1. interstitial hydrogen in amorphous InGaZnO4 quenched at 270 K/ps, mean over 6 sites with 1 In + 1 Ga + 1 Zn around the hydroxyl's O: hybrid DFT (HSE06) (remark: a learned potential made the glass; not checked against measurements) lowest single-hop barrier (charge +1, the proton moves to another O) 0.51 eV